GGA-PBEsol predicts that a (010) slab of Y6N5F (thickness ≈ 10 Å, indexed as {110} in the underlying cubic cell, In substituted for the outermost Y) has a WF of 4.41 eV.
DFT-LDA predicts that a (110) slab of Pt3Pd2 (thickness ≈ 8 Å, indexed as {100} in the underlying cubic cell, Ni substituted for the outermost Pd) has a WF of 5.55 eV.
DFT-LDA gives the (110) facet of Ta2NbRu (Fm-3m) (13.5 Å thick layer) a WF of 4.69 eV.
GGA-PBEsol gives the (10-10) facet of MgNi4Ga3 (R-3m) (3.6 Å thick layer) a WF of 3.99 eV.
DFT-LDA predicts that the (111) facet of MoO2 (Fm-3m) (8.5 Å thick layer) has a WF of 4.92 eV. Experiment gives MoO2 (P21/c) a work function of 5.9 eV (photoemission spectroscopy).
HSE gives the (100) surface of PtNi2Cu5 (I4/mmm) (7.2 Å film) a WF of 4.72 eV.
GGA-PBEsol gives the (11-20) surface of Ti4GaGeN2 (P-6m2) (4.5 Å film) a WF of 3.47 eV.
DFT-LDA gives the (10-10) facet of CaLa2Te3 (P-3m1) (7.8 Å thick layer) a WF of 3.43 eV.